Ba3La4O9 [R3], Sc substitutional on La (site 4 of 4), 1 in 8; MACE-MPA-0 (machine-learned potential); energy of substitution -0.58 eV
GaRu2Y5 [Fmmm], In substitutional on Ga, 1 in 4; PBEsol; energy of substitution 0.08 eV
La3Zn2 [I4/mmm], Hf substitutional on La (13-fold site), 1 in 15; r2SCAN; energy of substitution 0.84 eV
Co2Si2W [I4/mmm], Nb substitutional on W, 1 in 5; r2SCAN; energy of substitution -2.25 eV